First-principles data

According to HSE06, free-standing GaS monolayer with an In adatom (remark: such sites, shapes and spins missed their lab check) has an In height above the top atomic layer in charge state 0 of 2.29 Å, a q_Bader(In), charge state 0 of 0.65 e, a net spin polarization N_↑ − N_↓ in the -1 charge state of 0.0 μB, a d_min(In–S) in charge state -1 of 2.75 Å, an In height above the top atomic layer in charge state -1 of 2.22 Å and a q_Bader(In), charge state -1 of 0.63 e.